Simulation summary

| formula | symmetry | system | method | remark | result | experiment |
|---|---|---|---|---|---|---|
| AlGaSSe2 | Cm | Cm order with 71% unlike pairs | evGW0@r2SCAN | - | calculated band-gap energy 3.5 eV | - |
| tetragonal NaGaGeO4 | I-4 | - | PBEsol | - | bulk modulus K 47 GPa | - |
| rhombohedral Ba2RhAu | R3m | - | r2SCAN | - | D_calc 6.124 g/cm^3; mean NN distance 3.003 Å; cell parameter a 4.610 Å; c lattice constant 25.39 Å; average of the 3 shortest interatomic distances from the Rh site 2.662 Å | - |
| monoclinic HgSb2SeSCl2 | Cm | - | LDA | doubtful: it relaxed to a cell whose proportions differ from the given one's by over 8% | calculated band-gap energy 0.6 eV | - |
| trigonal In4Al2P5As | P3m1 | - | PBEsol | - | electron band mass 0.08 m₀ | - |
| tetragonal Ti3Co4 | I4/mmm | - | r2SCAN | - | volume per atom 13 Å^3/atom | - |
| Ni2CuSn | Fm-3m | -3% biaxial strain in the (111) plane, other dimensions held | r2SCAN+SOC | - | density of states within about 0.2 eV of the Fermi energy 0.481 states/eV per atom; average electron speed at the Fermi level 6.784 10⁵ m/s; strain energy per atom 31.93 meV per atom; average of the two in-plane principal stresses (tension taken as positive) -14.34 GPa | - |
| Heusler MnCo2Sn | - | - | PBEsol | - | density of states within about 0.2 eV of the Fermi energy 0.333 states/eV per atom; average electron speed at the Fermi level 5.254 10⁵ m/s; spin polarization near the Fermi level 83.05 %; largest single-site spin moment (m_max) 3.031 μ_B | ordered moment 3.6 μB (L2_1, for Mn) |
| orthorhombic HfZrO4 | Cmmm | - | LDA | doubtful: it includes the strain energy of another functional's geometry | formation energy from the elements -3.8 eV atom⁻¹ | - |
| cubic LaAg5 | F-43m | - | BEEF-vdW | - | density of states within about 0.2 eV of the Fermi energy 0.647 states/eV per atom | - |
| Rh3Ni3Ag2Al8 | P4/mmm | - | BEEF-vdW | - | volume per atom 14 Å^3/atom | - |
| triclinic Ag2Zn2AlGaSe6 | P1 | - | HSE06 | - | maximum first-shell bond length around silver 2.668 Å | - |
| trigonal Ca2SeF2 | P-3m1 | - | r2SCAN | - | wavenumber of the lowest-lying optical phonon at the Brillouin zone centre (negative if imaginary) 151.8 cm^-1; mean high-frequency relative permittivity 3.406; polarization-averaged long-wavelength refractive index 1.846; linear birefringence (e-ray index minus o-ray index) -0.104 | - |
| Nb5VCoCu | Pmm2 | - | r2SCAN | - | density of states within about 0.2 eV of the Fermi energy 0.938 states/eV per atom | - |
| tetragonal MgLa2CoAu | P4/mmm | - | mBEEF | - | volume per atom 25 Å^3/atom | - |
| TaNbPd6 | P21/m | - | PBEsol | - | volume per atom 15 Å^3/atom | - |
| tetragonal CrIr2 | I4/mmm | - | SevenNet-0 (machine-learned potential) | - | bulk modulus K 278 GPa | - |
| rhombohedral AgCu7 | R-3m | - | EAM (force field) | - | elastic modulus C44 25.75 GPa; νH 0.394; longitudinal sound speed in the polycrystalline material 4.162 km s⁻¹; transverse sound velocity vt of the polycrystalline aggregate 1.744 km s⁻¹; Debye temperature ΘD from the average sound velocity 251.6 K | - |
| CoPtBr6 | C2/m | no spin | r2SCAN | doubtful: it includes the strain energy of another functional's geometry | E − E(FM start) 869.4 meV per Co atom | - |
| Hg2BiSbO6 | R-3 | - | G0W0+BSE | - | binding energy Eb of the lowest-energy direct exciton 0.343 eV; energy of the first bright exciton 2.623 eV; photon energy at which the absorption coefficient reaches 10 μm⁻¹ 2.509 eV; optical reflectivity at a wavelength of 589 nm 23.42 %; n(589 nm) 2.875 | - |
| triclinic C2H8Cl2N4S2Zn | P-1 | - | rVV10 | - | Hill-averaged shear modulus GH 6.15 GPa; modulus of elasticity (Hill average) 15.93 GPa; νH 0.296 | - |
| orthorhombic Ir5Ni3 | Cmmm | - | MN15-L | - | density of states within about 0.2 eV of the Fermi energy 1.538 states/eV per atom | - |
| BaCu2TiS4 | I222 | at 3 GPa | HSE06 | - | calculated band-gap energy 1.5 eV | - |
| tetragonal Hf3Fe | P4/mmm | - | PBEsol | - | density of states within about 0.2 eV of the Fermi energy 1.127 states/eV per atom; average electron speed at the Fermi level 3.017 10⁵ m/s; spin polarization near the Fermi level 4.71 %; largest single-site spin moment (m_max) 0.272 μ_B; total-energy difference E − E_Cmcm 48.80 meV per atom | - |
| CsHfI3 | P63/mmc | - | MACE-MPA-0 (machine-learned potential) | - | volume per atom 42 Å^3/atom | - |
| tetragonal HfZrPt12In2 | I4/mmm | - | mBEEF | - | density of states within about 0.4 eV of the Fermi energy 0.471 states/eV per atom | - |
| monoclinic SrCaP4O8 | Cm | - | SCAN+rVV10 | - | median optical transition energy 8.302 eV | - |
| orthorhombic La2Au2AlInGa4 | Pmm2 | - | r2SCAN+rVV10+SOC | - | volume per atom 21 Å^3/atom | - |
| tetragonal CsPdC2N2Br | I4/mmm | - | r2SCAN0 | - | calculated band-gap energy 3.9 eV | - |
| MoTe2 | - | 2D sheet, both in-plane lattice constants changed by +1.6% | AM05 | - | work function Φ 4.5 eV | - |
| tetragonal OsCuC5N6O | I4mm | - | r2SCAN | - | D_calc 2.313 g/cm^3; mean NN distance 1.261 Å; cell parameter a 7.285 Å; c lattice constant 11.20 Å; avg. 1NN shell distance (Os site) 1.784 Å | - |
| In5GaAlN7 | R3m | -0.5% uniaxial strain along [0001] | GFN1-xTB (tight binding) | - | strain energy per atom 0.125 meV per atom; σ_uniaxial (tensile > 0) -0.622 GPa | - |